First-principles data

At the RPBE level, Zn diffusion along the (11-22)[1-100] symmetric tilt grain boundary in hcp Ru (remark: the same calculation in r2SCAN missed its lab check) shows a Zn–V pair migration energy along [1$\bar{1}$00] (Ru sites) of 1.75 eV and a Zn–V pair migration energy along [11$\bar{2}$$\bar{3}$] (Ru sites) of 1.32 eV.